Sc₃Ir₂Ga₃ in P31m, substitutional La on the Sc site, 1 out of 9 by r2SCAN -> lattice constant a 6.774 Å, lattice constant c 3.683 Å, change in volume per atom 2.850 %
Pd₂NiGe₄ in R-3m, (11-20) face, 7.7 Å thick layer by PBEsol -> surface energy 1.11 J/m2
ZrGa₂ in Cmmm by r2SCAN+rVV10 -> density of states within about 0.4 eV of the Fermi level 0.332 states/eV per atom
Pt₂Ni₃Sn₄ in P3m1 by r2SCAN -> density of states within about 0.4 eV of the Fermi level 0.424 states/eV per atom
calcium nitride chloride in P6₃/mmc, (11-20) face, 9.0 Å thick layer by HSE06 -> mean distance to the nearest neighbour 2.429 Å, distance between the film's outermost nuclei 8.296 Å, shortest distance between two atoms 2.217 Å
HfTeHI in R3m, sheet, 2 layers thick by HSE06+D3(BJ) -> calculated smallest direct gap 1.467 eV, hole mass (harmonic mean over directions) 0.598 m_e
BaSrPtZn in R3m, substitutional Ca on the Sr site, 1 out of 7 by r2SCAN -> substitution energy 0.03 eV
GaAl₂AsSb₂ in P3m1 by r2SCAN -> lattice constant a 4.236 Å, lattice constant c 20.94 Å
W₂Ru₂CuNi₃ in Fmmm by r2SCAN -> volume 12.7 Å³/atom
Ir2CoZn in P4mm, (110) surface, 7.6 Å film by LDA -> magnetic moment 0.37 μB/atom
BeZn3S4 in P-43m by AM05+U -> highest zone-centre vibration of the computed cell 507.6 cm⁻¹, Poisson's ratio (Hill average) 0.274, longitudinal speed of sound in a polycrystal 5.897 km/s, transverse speed of sound in a polycrystal 3.288 km/s, elastic Debye temperature 420.9 K
Sr₃Ag₂ in R-3, neutral Ag vacancy, 30-atom host supercell, Ag-rich regime by r2SCAN -> formation energy 0.76 eV
Ta₂NbGa₂ in P4/mbm by mBEEF -> density of states within about 0.4 eV of the Fermi level 0.365 states/eV per atom
Hf2CSi in P63/mmc, (11-20) surface, 4.9 Å film by HISS -> calculated band gap 0.00 eV
Ag2SnGeSi2P6 in P1 by PET-OMAD-S (machine-learned potential) -> formation energy -0.05 eV/atom
Zn₂ZrTi₂SnO₁₀ in Cm by optB88-vdW -> calculated band gap 2.66 eV
NbGe in P2₁3, (001) face, 12.7 Å thick layer by OFR2 (remark: doubtful: it includes the strain energy of another functional's geometry) -> surface energy 1.80 J/m2
Hg₃Zn₂Te₅ in Imm2, (100) face, 8.9 Å thick layer by HSE12s -> calculated smallest direct gap 1.735 eV
Mg₃In₂SnO₈ in Cm, neutral Mg vacancy (site 1 of 3), 28-atom cell, μ_i = μ_i(pure element) by HSE06 -> formation energy 8.84 eV
CaPdCuZn in R3m, (11-20) face, 6.4 Å thick layer by r2SCAN (remark: doubtful) -> density of states within about 0.2 eV of the Fermi level 0.356 states/eV per atom
Pd₅AgSi in P4/mmm, substitutional Pb on the Ag site, 1 out of 4 by PBEsol -> substitution energy -1.11 eV
silver lanthanum double molybdate in I-4 by PBEsol -> formation energy -2.18 eV/atom
MnPdTe₄, (010) film, ~8 Å thick ({11-20} of the parent hexagonal lattice), outermost Mn replaced by Cd by PBEsol -> density of states within about 0.2 eV of the Fermi level 0.500 states/eV per atom, largest spin moment on one atom 2.656 μB
HfCoSi in Pnma, (001) face, 3.5 Å thick layer by HSE06 -> calculated band gap 0.00 eV